[linear response in r2SCAN] La4GeS3 in I4/mmm: r2SCAN e-ph coupling parameter λ (incl. SOC correction, if any) = 0.27
[linear response in r2SCAN] Mg2Cu3Be in P63/mmc: r2SCAN e-ph coupling parameter λ (incl. SOC correction, if any) = 0.28
[linear response in r2SCAN] Sc4SiS2 in Cmc21, spin-orbit: if heavy: r2SCAN e-ph coupling parameter λ (incl. SOC correction, if any) = 0.38
[linear response in r2SCAN] Cu4PdSc in F-43m: r2SCAN e-ph coupling parameter λ (incl. SOC correction, if any) = 0.37
[linear response in r2SCAN] SrNi2Si2N in I4/mmm: r2SCAN e-ph coupling parameter λ (incl. SOC correction, if any) = 0.21
[linear response in r2SCAN] Tb5AsSe5 in C2/m: r2SCAN e-ph coupling parameter λ (incl. SOC correction, if any) = 0.27
[linear response in r2SCAN] Ag7Cu2 in I4/mmm: r2SCAN e-ph coupling parameter λ (incl. SOC correction, if any) = 0.17
[linear response in r2SCAN] In2Rh3S2 shandite: r2SCAN e-ph coupling parameter λ (incl. SOC correction, if any) = 0.44